formula  symmetry  case  theory  remark  result
zinc-blende gallium nitride  -  +3.6% shear deformation between [110] and [001]  r2SCAN meta-GGA  -  ⟨dNN⟩ 1.939 Å; shortest bond length from Ga to its first coordination sphere 1.939 Å; maximum distance from Ga to its first-shell neighbors 1.965 Å
GaCuOS  R-3m  on the lattice of ScCuOS  r2SCAN meta-GGA  -  ⟨dNN⟩ 2.164 Å; mean bond length between the Ga site and its 4 nearest neighbours 2.097 Å
CaZnBr2  R-3m  on the lattice of CaHgBr2  r2SCAN meta-GGA  -  ⟨dNN⟩ 3.148 Å; mean bond length between the Zn site and its 8 nearest neighbours 4.128 Å
monoclinic Cs3RbLi2P2  No. 6  uniaxially strained by +3% along [100], zero transverse strain  r2SCAN meta-GGA  -  ⟨dNN⟩ 3.056 Å; shortest bond length from Cs to its first coordination sphere 3.672 Å; maximum distance from Cs to its first-shell neighbors 4.552 Å
Mg2CdZn2Se5  I-4m2  on the lattice of Mg2CdZn2S5  r2SCAN meta-GGA  -  ⟨dNN⟩ 2.406 Å; mean bond length between the Se site and its 4 nearest neighbours 2.424 Å
trigonal Mg6Ag2Pd  No. 164  with the lattice vectors of Mg6Rh2Pd  r2SCAN meta-GGA  -  ⟨dNN⟩ 2.696 Å; mean bond length between the Ag site and its 14 nearest neighbours 2.965 Å
tetragonal BaMgPt2In  No. 119  with the lattice vectors of BaMgPt2Al  r2SCAN meta-GGA  -  ⟨dNN⟩ 2.799 Å; mean bond length between the In site and its 4 nearest neighbours 2.682 Å
tetragonal BaRh2GeAs  No. 107  (001) in-plane biaxial strain of +3%, no out-of-plane cell relaxation  r2SCAN meta-GGA  -  ⟨dNN⟩ 2.674 Å; shortest bond length from Ba to its first coordination sphere 3.528 Å; maximum distance from Ba to its first-shell neighbors 4.218 Å
cubic Rb2LiSbCl6  No. 225  with the lattice vectors of Rb2LiAlCl6  HSE06 hybrid DFT  -  ⟨dNN⟩ 2.635 Å; mean bond length between the Sb site and its 6 nearest neighbours 2.569 Å
tetragonal dimanganese boride (Mn2B)  No. 140  (100) in-plane biaxial strain of +2%, no out-of-plane cell relaxation  r2SCAN meta-GGA  -  ⟨dNN⟩ 2.135 Å; shortest bond length from B to its first coordination sphere 2.076 Å; maximum distance from B to its first-shell neighbors 2.179 Å
monoclinic Pd5Sn  No. 5  with the lattice vectors of Ag5Sn  r2SCAN meta-GGA  -  ⟨dNN⟩ 2.923 Å; mean bond length between the Pd site and its 12 nearest neighbours 2.955 Å
monoclinic HfPbGe2O8  No. 12  with the lattice vectors of HfSnGe2O8  r2SCAN meta-GGA  -  ⟨dNN⟩ 1.905 Å; mean bond length between the Pb site and its 6 nearest neighbours 2.119 Å
orthorhombic gallium(II) sulfide (GaS)  No. 58  -  DFT (PBEsol)  doubtful  ⟨dNN⟩ 2.326 Å; lattice parameter a 4.595 Å; length of lattice vector b 9.582 Å; average distance from Ga to its 4 nearest neighbors 2.372 Å
PtNi3  R-3m  +1.5% shear strain between [1-100] and [0001]  r2SCAN meta-GGA  -  ⟨dNN⟩ 2.482 Å; shortest bond length from Ni to its first coordination sphere 2.438 Å; maximum distance from Ni to its first-shell neighbors 2.654 Å
orthorhombic AlHBr  No. 71  with the lattice vectors of TlHBr  DFT (PBEsol)  -  ⟨dNN⟩ 2.013 Å
monoclinic CuBrCl  No. 11  with the lattice vectors of AgBrCl  rVV10  -  ⟨dNN⟩ 2.430 Å; mean bond length between the Cu site and its 4 nearest neighbours 2.450 Å
rhombohedral RbReCl6  No. 148  with the lattice vectors of CsReCl6  r2SCAN meta-GGA  -  ⟨dNN⟩ 2.487 Å; mean bond length between the Rb site and its 12 nearest neighbours 3.660 Å
monoclinic ordered MgSe0.75Te0.25  No. 8  uniaxially strained by +1% along [010], zero transverse strain  r2SCAN meta-GGA  -  ⟨dNN⟩ 2.610 Å; shortest bond length from Mg to its first coordination sphere 2.574 Å; maximum distance from Mg to its first-shell neighbors 2.769 Å
monoclinic Cs3KLi2P2  No. 6  +1.12% shear deformation between [001] and [010]  r2SCAN meta-GGA  -  ⟨dNN⟩ 2.999 Å; shortest bond length from Cs to its first coordination sphere 3.575 Å; maximum distance from Cs to its first-shell neighbors 4.641 Å
ferroelectric lithium tantalate  No. 161  (10-10) in-plane biaxial strain of +1.6%, no out-of-plane cell relaxation  r2SCAN meta-GGA  -  ⟨dNN⟩ 1.943 Å; shortest bond length from O to its first coordination sphere 1.907 Å; maximum distance from O to its first-shell neighbors 2.303 Å
triclinic Sb3AsO4F4  No. 1  -  r2SCAN+D3(BJ)  doubtful: two programs disagree under rVV10  ⟨dNN⟩ 1.905 Å; lattice constant c 6.546 Å; mean bond length between the Sb site and its 3 nearest neighbours 1.977 Å
rhombohedral CdZn6S7  No. 160  +1.8% shear deformation between [11-20] and [0001]  HSE06 hybrid DFT  -  ⟨dNN⟩ 2.358 Å; shortest bond length from S to its first coordination sphere 2.341 Å; maximum distance from S to its first-shell neighbors 2.534 Å
trigonal MgZn2SSe2  No. 156  with the lattice vectors of MgCd2SSe2  r2SCAN meta-GGA  -  ⟨dNN⟩ 2.444 Å; mean bond length between the Zn site and its 6 nearest neighbours 2.814 Å
BaSnAs  P21/m  -  r2SCAN meta-GGA  doubtful: the k-mesh, or the interpolation on it, may be too coarse  ⟨dNN⟩ 3.003 Å; lattice parameter a 4.463 Å; length of lattice vector b 4.305 Å; lattice constant c 10.49 Å
hexagonal FeNiP  No. 189  +1.8% shear deformation between [11-20] and [0001]  r2SCAN meta-GGA  -  ⟨dNN⟩ 2.256 Å; shortest bond length from Ni to its first coordination sphere 2.193 Å; maximum distance from Ni to its first-shell neighbors 2.285 Å
tetragonal CaIr2As2  No. 139  with the lattice vectors of SrIr2As2  r2SCAN meta-GGA  -  ⟨dNN⟩ 2.639 Å; mean bond length between the Ca site and its 16 nearest neighbours 3.493 Å
monoclinic Rb2BaThS4  No. 10  with the lattice vectors of Rb2BaThSe4  r2SCAN meta-GGA  -  ⟨dNN⟩ 3.074 Å; S-site bond distance averaged over the first neighbor shell 2.886 Å
rhombohedral Pb2Hg2Zn3Te7  No. 160  with the lattice vectors of Cd2Hg2Zn3Te7  HSE06 hybrid DFT  -  ⟨dNN⟩ 2.707 Å; mean bond length between the Pb site and its 4 nearest neighbours 3.029 Å
TiPtS2Se2  P-3m1  on the lattice of HfPtS2Se2  r2SCAN+D3(BJ)  -  ⟨dNN⟩ 2.494 Å; mean bond length between the Ti site and its 6 nearest neighbours 2.484 Å
HgSe  P3221  -2.25% uniaxial strain along [1-100], other dimensions held  HSE06 hybrid DFT  -  ⟨dNN⟩ 2.489 Å; shortest bond length from Se to its first coordination sphere 2.489 Å; maximum distance from Se to its first-shell neighbors 2.491 Å
orthorhombic AlBN2  No. 26  (001) in-plane biaxial strain of +1%, no out-of-plane cell relaxation  r2SCAN meta-GGA  -  ⟨dNN⟩ 1.670 Å; shortest bond length from B to its first coordination sphere 1.564 Å; maximum distance from B to its first-shell neighbors 1.704 Å
orthorhombic Ba2Ta2O7  No. 74  +3.6% shear deformation between [001] and [010]  r2SCAN meta-GGA  -  ⟨dNN⟩ 2.077 Å; shortest bond length from Ta to its first coordination sphere 1.930 Å; maximum distance from Ta to its first-shell neighbors 2.051 Å